alpha-molybdenum(VI) oxide (Pnma) was studied in r²SCAN+U, where its net spin moment equals 0.00 Bohr magnetons per atom.
Within r2SCAN, CoFe3YB4 (P2_1/m) (NM calculation) is found to have a formation energy per atom of -0.30 eV atom⁻¹.
Within r2SCAN, Mg3Tm (P6_3/mmc) (NM calculation) is found to have a mean atomic volume of 24.3 Å^3/atom.
Within r2SCAN, CuBiGdO4 (Cmcm) is found to have a calculated band gap of 0.21 eV.
FeN2 (iron dinitride) (Pnnm) was studied in PBE, where its formation energy per atom equals 0.20 eV atom⁻¹.
TlF (thallium(I) fluoride) (P6_3/mmc) was studied in r²SCANh, where its net spin moment equals 0.00 Bohr magnetons per atom.
Mo2InTlO8 (P-3m1) was studied in r2SCAN, where its net spin moment equals 0.00 Bohr magnetons per atom.
AgTlP2Se6 (P-31c) was studied in HSE06, where its calculated direct gap E_g^dir equals 0.75 eV.